Simulation summary

CHOH adsorbed on the Rh(211) surface precovered with 2.8 × 10^14 CH2CHCH2/cm², 1.07 nm² cell
functional: rev-vdW-DF2
smallest bond length between C of the adsorbate and Rh of the surface: 2.04 angstrom
intra-adsorbate C–H bond length: 1.11 angstrom
intra-adsorbate C–O bond length: 1.36 angstrom
intra-adsorbate O–H bond length: 1.00 angstrom